DFT results

amorphous InGaZnO4 quenched at 3 K/ps, O atom (bonded to 1 In, 1 Ga and 1 Zn at 1.91 to 2.13 Å), undefected host, quenched structure no. 2
functional: r2SCAN
remark: such values missed their lab check; a learned potential made the glass; the sign means little, as η is near 1
nuclear quadrupole coupling constant C_Q of ¹⁷O: -2.91 MHz
electric field gradient asymmetry parameter: 0.92